First-principles data

Rh2IrPd in R-3m; r²SCAN; worst-axis ρ$_{0λ}$ 6.05 ×10⁻¹⁶ Ω m²
Ca$_2$Ir$_5$Si$_4$ in #69; r²SCAN; DOS(E$_F$) (with SOC) 0.40 per eV per atom; cohesive energy with SOC 5.81 eV/atom
Ca$_2$PuO$_5$ in #15; r²SCAN; average electron effective mass 30.00 m0
U(C2O4)2·2H2O in C2/c; r²SCAN+rVV10; mean atomic volume 11 Å3/atom
Cu$_2$PtAl in #119; r²SCAN; per-atom electron population of the occupied Cu(3d) states 9.7; Cu 3d-band center vs. E$_F$ (occupied states) -3.29 eV; per-atom electron population of the occupied Pt(5d) states 9.1; Pt 5d-band center vs. E$_F$ (occupied states) -4.03 eV; per-atom electron population of the occupied Al(3p) states 2.5; Al 3p-band center vs. E$_F$ (occupied states) -4.49 eV
Ca$_2$Au$_5$Ga$_4$ in #69; r²SCAN; EFG tensor eigenvalue V$_{zz}$ for Ca 1.28 ×10²¹ V/m²; calcium electric field gradient (EFG) asymmetry parameter 0.25; size of the Ca NMR quadrupolar coupling C$_Q$ 1.27 MHz; max. NQR freq. (Ca) 0.270 MHz; EFG tensor eigenvalue V$_{zz}$ for Ga -7.11 ×10²¹ V/m²; gallium electric field gradient (EFG) asymmetry parameter 0.78
CaAgBi in #194; r²SCAN+rVV10; Im ε$_{inter}$ at ħω = 3 eV 14; Im ε$_{inter}$ at ħω = 5 eV 5.1
Tl$_2$MnGaO$_6$ in #1; r²SCAN; size of the Ga NMR quadrupolar coupling C$_Q$ 21.0 MHz; max. NQR freq. (Ga) 10.5 MHz
CsCr$_2$SnO$_8$ in #12; r²SCAN+U; shortest Cr–O distance 1.60 angstrom; shortest Sn–O distance 2.04 angstrom; shortest Cs–O distance 3.15 angstrom
Ca$_2$GeAs$_2$ in #36; r²SCAN; m*$_h$,b 0.21 m0; m$_h$* (∥ a) 0.23 m0; hole effective mass along [001] 0.84 m0
Zr$_3$Ni$_3$Bi$_4$ in #220; r²SCAN; elastic stiffness constant C$_{11}$ 199 GPa; elastic stiffness constant C$_{12}$ 71.0 GPa; elastic stiffness constant C$_{44}$ 51.2 GPa
SnGeOF$_2$ in #12; r²SCAN+rVV10 shifted to the HSE06 gap; energy at which direct absorption first reaches 1 per micrometre 3.87 eV; computed offset of the absorption onset above the band gap 0.15 eV; energy at which direct absorption first reaches 10 per micrometre 4.38 eV; α$_{dir}$(589 nm) 0.00 per μm; ideal solar cell efficiency for a 0.5 μm thick absorber with direct absorption only 0.1 %